Calculated properties

Crystal & System & Theory & Remark & ¹⁷O quadrupole coupling C_Q (eQV_zz/h) [MHz] \\
\hline
InGaZnO4 (amorphous, quench rate = 3 K/ps) & O atom (bonded to 1 In, 1 Ga and 1 Zn; 3.29 Å from the defect) at an O vacancy (charge 0; the missing O was bonded to 2 In, 1 Ga and 1 Zn; nearest metals Zn at 1.5 Å, In at 1.9 Å, Ga at 2.1 Å, In at 3.0 Å and Ga at 3.6 Å) & LAK on r2SCAN geometries & such values missed their lab check; a learned potential made the glass; includes a lasting rearrangement of the glass & 4.61 \\